Computed values

optPBE-vdW run on tetragonal Fe3Pt2Pd (P4/mmm, no. 123) finished: density of states within about 0.4 eV of the Fermi level = 0.806 states/eV per atom, spin polarisation near the Fermi level = -48.64 %, largest spin moment on one atom = 2.936 μB